First-principles data

## Na6CaCl8 (Fm-3m)
r2SCAN results
shear modulus: 14.1 GPa
Young's modulus: 34.9 GPa
negative ratio of transverse to axial strain: 0.24
density: 2.14 g/cc
bulk modulus: 22.2 GPa
universal anisotropy index A^U: 0.17

## CsTi2Cl7 (P2/c)
r2SCAN+U+rVV10 results
shear modulus: 13.4 GPa
Young's modulus: 33.2 GPa
negative ratio of transverse to axial strain: 0.24
density: 3.06 g/cc
bulk modulus: 20.4 GPa
universal anisotropy index A^U: 0.45

## Sr4BiPO (I4mm)
r2SCAN+rVV10 results
shear modulus: 30.5 GPa
Young's modulus: 75.0 GPa
negative ratio of transverse to axial strain: 0.23
density: 4.96 g/cc
bulk modulus: 45.7 GPa
universal anisotropy index A^U: 0.06

## BaNb4O6 (P4/mmm)
r2SCAN results
shear modulus: 121 GPa
Young's modulus: 302 GPa
negative ratio of transverse to axial strain: 0.25
density: 6.96 g/cc
bulk modulus: 200 GPa
universal anisotropy index A^U: 0.30

## Ba3Sr4(BO3)3F5 (P63mc)
r2SCAN results
shear modulus: 38.9 GPa
Young's modulus: 99.5 GPa
negative ratio of transverse to axial strain: 0.28
density: 4.88 g/cc
bulk modulus: 75.0 GPa
universal anisotropy index A^U: 0.08
experimental value: density = 4.814 g/cm³ (calculated from X-ray cell, X-ray diffraction)

## Sc2AuSi3 (Fmmm)
r2SCAN results
shear modulus: 55.7 GPa
Young's modulus: 144 GPa
negative ratio of transverse to axial strain: 0.29
density: 5.81 g/cc
bulk modulus: 105 GPa
universal anisotropy index A^U: 0.57

## Ca2Pd3O8 (C2/m)
r2SCAN results
shear modulus: 46.9 GPa
Young's modulus: 125 GPa
negative ratio of transverse to axial strain: 0.34
density: 5.29 g/cc
bulk modulus: 127 GPa
universal anisotropy index A^U: 0.43

## La3IrNSe (P21/m)
r2SCAN+rVV10 results
shear modulus: 24.0 GPa
Young's modulus: 62.0 GPa
negative ratio of transverse to axial strain: 0.29
density: 6.97 g/cc
bulk modulus: 47.9 GPa
universal anisotropy index A^U: 0.45

## CrMnAl2 (P4mm)
r2SCAN results
shear modulus: 76.6 GPa
Young's modulus: 181 GPa
negative ratio of transverse to axial strain: 0.18
density: 4.84 g/cc
bulk modulus: 93.3 GPa
universal anisotropy index A^U: 1.4

## Sr6YAl(BO3)6 (R-3)
r2SCAN results
shear modulus: 50.2 GPa
Young's modulus: 128 GPa
negative ratio of transverse to axial strain: 0.27
density: 4.25 g/cc
bulk modulus: 91.3 GPa
universal anisotropy index A^U: 0.21

## Cu2GeTe2Se (Imm2)
r2SCAN+rVV10 results
shear modulus: 25.4 GPa
Young's modulus: 67.0 GPa
negative ratio of transverse to axial strain: 0.32
density: 6.00 g/cc
bulk modulus: 61.6 GPa
universal anisotropy index A^U: 0.97

## YCuAg2 (Cmcm)
r2SCAN results
shear modulus: 34.5 GPa
Young's modulus: 92.3 GPa
negative ratio of transverse to axial strain: 0.34
density: 8.10 g/cc
bulk modulus: 94.0 GPa
universal anisotropy index A^U: 0.37